DFT results

- Ga vacancy with added H near the interface of Si₃N₄ on the polar faces of Al₀.₂₅Ga₀.₇₅N, in the Al₀.₂₅Ga₀.₇₅N layer, 3.2 Å from its metal-polar (0001) boundary with Si₃N₄ (interface 1): HSE06 (remark: one site in one model; shallow levels aren't counted; the defect moves or rebonds away from this site; includes a wider rearrangement of the stack; a broken-symmetry spin state) equilibrium charge state with EF = E_VBM of Al0.25Ga0.75N 4 e, stable charge state at the CBM of Al0.25Ga0.75N -2 e